DFT results

With DFT-PBEsol, we obtain for a neutral O vacancy (V$_{O}$) (site 1 of 3) in BaGeAs$_2$O$_8$ (#12) (36-atom host supercell, chemical potentials taken from the elemental phases) (remark: doubtful: two programs disagree under PBEsol) a ΔE$_f$ of 2.2 eV. With DFT-r2SCAN, we obtain for intermetallic AgCu$_2$Al (#99) a mean density of states in a window of roughly ±0.2 eV centred on E$_F$ of 0.264 states/eV per atom and a Fermi velocity averaged over the Fermi surface of 10.78 10⁵ m/s.